{"formula": "Mn₂FeCo", "sg": "P4mm", "xc": "MEAM (force field)", "G_VRH [GPa]": 49.94, "aggregate Young's modulus Y (VRH) [GPa]": 136.2, "second-order elastic constant C11 [GPa]": 185.3, "second-order elastic constant C12 [GPa]": 164.6, "second-order elastic constant C13 [GPa]": 147.5, "second-order elastic constant C33 [GPa]": 203.4}
{"formula": "rhombohedral germanium telluride", "case": "(112̄0)-oriented surface, d_slab = 8.3 Å", "xc": "DFT-PBEsol", "ionization potential (IP) [eV]": 4.61}
{"formula": "zinc germanium nitride", "sg": "R3m", "case": "(112̄0)-oriented surface, d_slab = 8.1 Å", "xc": "LDA+U", "ionization potential (IP) [eV]": 5.99}
{"formula": "monoclinic lanthanum tantalate", "case": "(001)-oriented surface, d_slab = 7.6 Å", "xc": "DFT-PBEsol", "electron affinity χ [eV]": 1.59}
{"formula": "zinc metagermanate", "sg": "C2/m", "xc": "rigid-ion Morse (force field)", "highest Γ-point phonon frequency of the simulation cell [cm-1]": 884.0}
{"formula": "thallium(I) fluoride-I", "sg": "P4/nmm", "case": "two-dimensional (2D) nanosheet, thickness of 2 layers", "xc": "HSE06@PBE", "ionization potential (IP) [eV]": 6.50}
{"formula": "ordered GaTe₀.₅Se₀.₅", "sg": "P6₃mc", "case": "two-dimensional (2D) nanosheet, 1 monolayer", "xc": "rev-vdW-DF2", "electron effective mass [m_0]": 0.15}
{"formula": "rock-salt CsBr", "sg": "Fm-3m", "xc": "DFT-PBEsol", "mean atomic volume [Å³ per atom]": 46.7}